Simulation summary

r²SCAN run on Zn4HgSeTe4 (space group I4mm) finished: theoretical electronic band gap = 0.00 eV
HSE06 run on Ga5N2P2As (space group Imm2), +2% uniaxial strain along [010] finished: theoretical minimum direct band gap = 1.320 eV
PET-OMAD-S (machine-learned potential) run on YGe (space group No. 194), initialized in the wurtzite phase finished: volume = 30.4 Å³ per atom
r²SCAN run on CuFeBr₂I₂ (space group No. 1), (001) in-plane biaxial strain of -1% finished: magnetization M = 0.00 μ_B/atom